Calculated properties

formula & case & method & mean length of its O-Si bonds to the surface (before the kick) [Å] & Bader partial charge on the recoil oxygen atom before it is kicked [e] & mean Bader charge ⟨q_Si⟩ of its bonding partners before the recoil [e] \\
\hline
α-cristobalite SiO2(101) with 4.9 Si-CH3 per nm² & recoil ejection of O from the surface, O atom 2.45 Å below the topmost atom, with 2 O-Si bonds to the surface, recoil along the outward surface normal, 1.63 nm² cell, 0 K & r2SCAN & 1.62 & -1.62 & 3.17 \\